Calculated properties

CdCl₈NpTl₂ (space group P2/m, #10) by r2SCAN+rVV10 shifted to the HSE06 gap → refractive index at 589 nm in a direction 35° from the a axis 1.88, refractive index along the b axis at 589 nm 1.94, n(589 nm) at 36° from c 2.03
CrLaMnO₈Sr₃ (space group Amm2, #38) by r2SCAN+U shifted to the HSE06 gap → RI at 589 nm (along a) 2.15, refractive index along the b axis at 589 nm 2.15, RI at 589 nm (along c) 2.18
SrAg2F8 (space group I422) by r2SCAN shifted to the HSE06 gap → ordinary-ray index of refraction at a wavelength of 589 nm 1.64, RI at 589 nm (along c) 1.80
BiLi₃Se₆Y₂ (space group C2/m, #12) by r2SCAN shifted to the HSE06 gap → n (λ = 589 nm, E nearly ⊥ ab) 2.83, refractive index along the b axis at 589 nm 2.97, refractive index at 589 nm in a direction 3° from the a axis 2.97
Ca2PbMgBr8 (space group P2/m) by r2SCAN shifted to the HSE06 gap + SOC → refractive index at 589 nm in a direction 41° from the a axis 1.96, n(589 nm) at 40° from c 2.00, refractive index along the b axis at 589 nm 2.04
SnSO4 (space group Pnma) by r2SCAN+rVV10 shifted to the HSE06 gap → RI at 589 nm (along a) 1.90, refractive index along the b axis at 589 nm 1.91, RI at 589 nm (along c) 1.88
B₃Br₃S₃ (space group P2₁/c, #14) by r2SCAN+rVV10 shifted to the HSE06 gap → refractive index along the b axis at 589 nm 1.80, refractive index at 589 nm in a direction 11° from the a axis 2.06, n(589 nm) at 15° from c 2.13
Cl₇Tl₄Y (space group C2/m, #12) by r2SCAN+rVV10 shifted to the HSE06 gap → n(589 nm) at 23° from c 2.01, refractive index along the b axis at 589 nm 2.05, refractive index at 589 nm in a direction 38° from the a axis 2.10
Cl₆InMgRb (space group P312, #149) by r2SCAN+rVV10 shifted to the HSE06 gap → ordinary-ray index of refraction at a wavelength of 589 nm 1.68, RI at 589 nm (along c) 1.67
Cd₂Cs₃H₈Rb (space group P3̄m1, #164) by r2SCAN shifted to the HSE06 gap → ordinary-ray index of refraction at a wavelength of 589 nm 1.77, RI at 589 nm (along c) 1.78
CoO₂₄P₆V₅ (space group P1, #1) by r2SCAN+U shifted to the HSE06 gap → n(589 nm) at 23° from c 2.02, refractive index at 589 nm in a direction 57° from the b axis 2.10, refractive index at 589 nm in a direction 47° from the a axis 2.13
GeSe₆Sn₄ (space group Cc, #9) by r2SCAN+rVV10 shifted to the HSE06 gap → RI at 589 nm (along a) 4.05, refractive index along the b axis at 589 nm 3.56, index of refraction at 589 nm for light polarized perpendicular to the ab-plane 3.82
natrochalcite-type Cu₂H₃O₁₀RbSe₂ by r2SCAN shifted to the HSE06 gap → n(589 nm) at 26° from c 1.70, refractive index along the b axis at 589 nm 1.72, refractive index at 589 nm in a direction 52° from the a axis 1.79
C8H14CoO12 (space group P-1) by r2SCAN+U+rVV10 shifted to the HSE06 gap → refractive index at 589 nm in a direction 37° from the b axis 1.51, refractive index at 589 nm in a direction 35° from the a axis 1.68, n(589 nm) at 35° from c 1.98
MgTe (space group R3̄m, #166) by r2SCAN+rVV10 shifted to the HSE06 gap → ordinary-ray index of refraction at a wavelength of 589 nm 2.46, RI at 589 nm (along c) 2.45
C₁₁H₁₃Br₂N₃Ni (space group P1̄, #2) by r2SCAN+rVV10 shifted to the HSE06 gap → n(589 nm) at 16° from c 1.70, refractive index at 589 nm in a direction 28° from the a axis 1.81, refractive index at 589 nm in a direction 19° from the b axis 1.86
BiInS₄Zn (space group Imma, #74) by r2SCAN shifted to the HSE06 gap → RI at 589 nm (along a) 3.08, refractive index along the b axis at 589 nm 3.12, RI at 589 nm (along c) 3.10
Cr₃CsS₅ (space group C2/m, #12) by r2SCAN shifted to the HSE06 gap → RI at 589 nm (along a) 3.14, index of refraction at 589 nm for light polarized perpendicular to the ab-plane 3.26, refractive index along the b axis at 589 nm 3.45
C₂H₄N₆O (space group Pnn2, #34) by r2SCAN+rVV10 shifted to the HSE06 gap → RI at 589 nm (along a) 1.78, refractive index along the b axis at 589 nm 1.72, RI at 589 nm (along c) 1.64
MgPd₂Sb₂Zr (space group I4̄2d, #122) by r2SCAN shifted to the HSE06 gap → ordinary-ray index of refraction at a wavelength of 589 nm 4.52, RI at 589 nm (along c) 4.35
CuS₃SrY (space group Cmcm, #63) by r2SCAN shifted to the HSE06 gap → RI at 589 nm (along a) 2.57, refractive index along the b axis at 589 nm 2.48, RI at 589 nm (along c) 2.56
Mg2PoS (space group I-42d) by r2SCAN+rVV10 shifted to the HSE06 gap → ordinary-ray index of refraction at a wavelength of 589 nm 2.47, RI at 589 nm (along c) 2.50
Ag2PuCl6 (space group P21/c) by r2SCAN+rVV10 shifted to the HSE06 gap → index of refraction at 589 nm approximately perpendicular to the bc-plane 1.80, refractive index along the b axis at 589 nm 2.01, n(589 nm) at 9° from c 2.01
AgK₃S₂ (space group R3̄c, #167) by r2SCAN+rVV10 shifted to the HSE06 gap → ordinary-ray index of refraction at a wavelength of 589 nm 1.87, RI at 589 nm (along c) 2.11